First-principles data

r2SCAN meta-GGA run on Rh1 Si1 V1 [Pnma, #62] finished: free-carrier plasma frequency = 1.99 eV, square root of the mean-square Fermi velocity = 1.67 ×10⁵ m/s, product of electrical resistivity ρ and carrier mean free path λ = 22.3 ×10⁻¹⁶ Ω m², ħω_p,min = 1.60 eV, maximum Drude plasma frequency = 2.35 eV, ρλ along the most favorable axis = 16.6 ×10⁻¹⁶ Ω m²
r2SCAN meta-GGA run on Ga4 La2 Pt5 [Fmmm, #69] finished: free-carrier plasma frequency = 3.51 eV, square root of the mean-square Fermi velocity = 4.59 ×10⁵ m/s, product of electrical resistivity ρ and carrier mean free path λ = 19.5 ×10⁻¹⁶ Ω m², ħω_p,min = 2.50 eV, maximum Drude plasma frequency = 4.84 eV, ρλ along the most favorable axis = 11.0 ×10⁻¹⁶ Ω m²
r2SCAN meta-GGA run on Co6 Ge6 Sc1 [P-62m, #189] finished: free-carrier plasma frequency = 3.05 eV, square root of the mean-square Fermi velocity = 3.82 ×10⁵ m/s, product of electrical resistivity ρ and carrier mean free path λ = 21.7 ×10⁻¹⁶ Ω m², ħω_p,min = 1.83 eV, maximum Drude plasma frequency = 4.61 eV, ρλ along the most favorable axis = 9.65 ×10⁻¹⁶ Ω m²
r2SCAN meta-GGA run on Ge1 Pt3 Si4 Sr2 [P-4m2, #115] finished: free-carrier plasma frequency = 4.74 eV, square root of the mean-square Fermi velocity = 6.51 ×10⁵ m/s, product of electrical resistivity ρ and carrier mean free path λ = 15.4 ×10⁻¹⁶ Ω m², ħω_p,min = 2.20 eV, maximum Drude plasma frequency = 5.59 eV, ρλ along the most favorable axis = 11.4 ×10⁻¹⁶ Ω m²
r2SCAN meta-GGA run on Ba1 In5 Rh1 [P4/mmm, #123] finished: free-carrier plasma frequency = 4.53 eV, square root of the mean-square Fermi velocity = 7.74 ×10⁵ m/s, product of electrical resistivity ρ and carrier mean free path λ = 19.2 ×10⁻¹⁶ Ω m², ħω_p,min = 3.78 eV, maximum Drude plasma frequency = 4.87 eV, ρλ along the most favorable axis = 16.6 ×10⁻¹⁶ Ω m²
r2SCAN meta-GGA run on Cd1 Pb1 Yb1 [P-62m, #189] finished: free-carrier plasma frequency = 1.76 eV, square root of the mean-square Fermi velocity = 3.07 ×10⁵ m/s, product of electrical resistivity ρ and carrier mean free path λ = 53.3 ×10⁻¹⁶ Ω m², ħω_p,min = 1.68 eV, maximum Drude plasma frequency = 1.91 eV, ρλ along the most favorable axis = 50.8 ×10⁻¹⁶ Ω m²
r2SCAN meta-GGA run on Ca1 Mg2 Pt2 [P4/mbm, #127] finished: free-carrier plasma frequency = 5.10 eV, square root of the mean-square Fermi velocity = 7.28 ×10⁵ m/s, product of electrical resistivity ρ and carrier mean free path λ = 15.3 ×10⁻¹⁶ Ω m², ħω_p,min = 4.02 eV, maximum Drude plasma frequency = 5.56 eV, ρλ along the most favorable axis = 13.4 ×10⁻¹⁶ Ω m²
r2SCAN meta-GGA run on SmIrSi3 [I4mm] finished: free-carrier plasma frequency = 4.09 eV, square root of the mean-square Fermi velocity = 6.48 ×10⁵ m/s, product of electrical resistivity ρ and carrier mean free path λ = 20.1 ×10⁻¹⁶ Ω m², ħω_p,min = 3.98 eV, maximum Drude plasma frequency = 4.14 eV, ρλ along the most favorable axis = 19.6 ×10⁻¹⁶ Ω m²
r2SCAN meta-GGA run on CaY2HfAs4 [P2/m] finished: free-carrier plasma frequency = 2.02 eV, square root of the mean-square Fermi velocity = 5.61 ×10⁵ m/s, product of electrical resistivity ρ and carrier mean free path λ = 70.4 ×10⁻¹⁶ Ω m², ħω_p,min = 1.95 eV, maximum Drude plasma frequency = 2.07 eV, ρλ along the most favorable axis = 67.2 ×10⁻¹⁶ Ω m²
r2SCAN meta-GGA run on Nb3AlC [Cmcm] finished: free-carrier plasma frequency = 3.34 eV, square root of the mean-square Fermi velocity = 3.97 ×10⁵ m/s, product of electrical resistivity ρ and carrier mean free path λ = 18.7 ×10⁻¹⁶ Ω m², ħω_p,min = 2.11 eV, maximum Drude plasma frequency = 3.89 eV, ρλ along the most favorable axis = 13.3 ×10⁻¹⁶ Ω m²
r2SCAN meta-GGA run on MoFe2B4 [Immm] finished: free-carrier plasma frequency = 3.45 eV, square root of the mean-square Fermi velocity = 3.56 ×10⁵ m/s, product of electrical resistivity ρ and carrier mean free path λ = 15.1 ×10⁻¹⁶ Ω m², ħω_p,min = 2.83 eV, maximum Drude plasma frequency = 3.97 eV, ρλ along the most favorable axis = 10.9 ×10⁻¹⁶ Ω m²
r2SCAN meta-GGA run on La2 Sn3 Zn2 [Cmcm, #63] finished: free-carrier plasma frequency = 2.32 eV, square root of the mean-square Fermi velocity = 4.96 ×10⁵ m/s, product of electrical resistivity ρ and carrier mean free path λ = 48.3 ×10⁻¹⁶ Ω m², ħω_p,min = 2.09 eV, maximum Drude plasma frequency = 2.71 eV, ρλ along the most favorable axis = 35.7 ×10⁻¹⁶ Ω m²